Computed values

* AlN, silicon–zirconium defect pair (Si_Al–Zr_Al): DFT-r2SCAN relative energy of the most stable configuration found at 4.37 Å separation (q = +2, closest pair set to zero) -0.12 eV
* InGaZnO4 [P2/m], aluminum–lithium defect pair (Al_Zn–Li_Zn), ordered arrangement of the alloy atoms: DFT-r2SCAN relative energy of the most stable configuration found at 4.61 Å separation (q = 0, closest pair set to zero) 0.15 eV, relative energy of the most stable configuration found at 4.68 Å separation (q = 0, closest pair set to zero) 0.12 eV
* bixbyite In2O3, germanium–germanium defect pair (Ge_In–Ge_In): DFT-r2SCAN relative energy of the most stable configuration found at 5.08 Å separation (q = +2, closest pair set to zero) 0.26 eV, relative energy of the most stable configuration found at 5.13 Å separation (q = +2, closest pair set to zero) 0.17 eV
* HfO2 [Pca2_1], fluorine–scandium defect pair (F_O–Sc_Hf): DFT-r2SCAN relative energy of the most stable configuration found at 4.8 Å separation (q = 0, closest pair set to zero) 0.32 eV, relative energy of the most stable configuration found at 4.94 Å separation (q = 0, closest pair set to zero) 0.32 eV
* 4H-SiC, oxygen–phosphorus defect pair (O_C–P_C): DFT-r2SCAN relative energy of the most stable configuration found at 4.35 Å separation (q = +3, closest pair set to zero) -0.20 eV, relative energy of the most stable configuration found at 4.36 Å separation (q = +3, closest pair set to zero) -0.20 eV
* monoclinic ZrO2, hafnium–magnesium defect pair (Hf_Zr–Mg_Zr): DFT-r2SCAN relative energy of the most stable configuration found at 4.56 Å separation (q = -2, closest pair set to zero) 0.00 eV
* Si, carbon–vacancy defect pair (C_Si–V_Si): DFT-r2SCAN relative energy of the most stable configuration found at 3.85 Å separation (q = 0, closest pair set to zero) 0.29 eV, relative energy of the most stable configuration found at 4.52 Å separation (q = 0, closest pair set to zero) 0.43 eV, relative energy of the most stable configuration found at 5.45 Å separation (q = 0, closest pair set to zero) 0.47 eV
* wurtzite GaN [P63mc], Si on Ga's site next to Zn on Ga's site: DFT-r2SCAN relative energy of the most stable configuration found at 4.5 Å separation (q = 0, closest pair set to zero) 0.21 eV
* ZnO, chlorine–lithium defect pair (Cl_O–Li_Zn): DFT-r2SCAN relative energy of the most stable configuration found at 3.23 Å separation (q = 0, closest pair set to zero) 0.42 eV, relative energy of the most stable configuration found at 3.79 Å separation (q = 0, closest pair set to zero) 0.46 eV, relative energy of the most stable configuration found at 4.57 Å separation (q = 0, closest pair set to zero) 0.46 eV
* GaAs, gallium–nitrogen defect pair (Ga_As–N_As): DFT-r2SCAN relative energy of the most stable configuration found at 5.67 Å separation (q = -2, closest pair set to zero) 0.17 eV
* tetragonal SrTiO3 [I4/mcm], Mg on Ti's site next to a vacancy of O: DFT-r2SCAN (remark: sensitive to the host's soft mode; the perfect host can distort, which the reference lacks) relative energy of the most stable configuration found at 4.37 Å separation (q = 0, closest pair set to zero) 0.17 eV
* beta-Ga2O3 [C2/m], silicon–zirconium defect pair (Si_Ga–Zr_Ga): DFT-r2SCAN relative energy of the most stable configuration found at 4.47 Å separation (q = +2, closest pair set to zero) 0.02 eV
* CuAu-I ordered InGaAs2 [P-4m2], Sn on In's site next to Sn on In's site, an ordered alloy: DFT-r2SCAN (remark: Sn_In–Sn_In(+2) can rearrange into a lower defect) relative energy of the most stable configuration found at 5.87 Å separation (q = +2, closest pair set to zero) -0.07 eV, relative energy of the most stable configuration found at 5.92 Å separation (q = +2, closest pair set to zero) -0.07 eV
* alpha-SnO, nitrogen–nitrogen defect pair (N_O–N_O): DFT-r2SCAN relative energy of the most stable configuration found at 3.81 Å separation (q = -2, closest pair set to zero) -0.07 eV, relative energy of the most stable configuration found at 4.94 Å separation (q = -2, closest pair set to zero) -0.17 eV
* MgO [Fm-3m], Na on Mg's site next to Na on Mg's site: DFT-r2SCAN relative energy of the most stable configuration found at 4.21 Å separation (q = -2, closest pair set to zero) 0.13 eV